DD-PBE0 on HSE06 geometries predicts that an Ir-for-Ti substitution (Ir_{Ti}) in rutile (titania) (charge +2, spin 3/2, about D2h symmetry, nucleus: Ir with 6 O at 1.89 to 1.94 Å, part of the defect and with the most spin) (remark: transition-metal guests' couplings missed their lab check; the orbital term is left out, and may be large; the isotropic part lacks core polarization) has an anisotropic ¹⁹³Ir hyperfine constant b (A∥ = a + 2b) of -1.04 MHz.